First-principles data

We ran GGA-PBE on the point defect Rb(Ba) in BaAl4 in No. 71 (under -3% of biaxial strain in the (100) plane, 11.1% Rb) and found that its density of electronic states g(E) within roughly 0.4 eV on either side of the Fermi level is 0.297 states/eV per atom.